{"formula": "Y3MgIr3Zn2", "sg": "Amm2", "xc": "r2SCAN", "D(EF) [per eV per atom]": 0.45}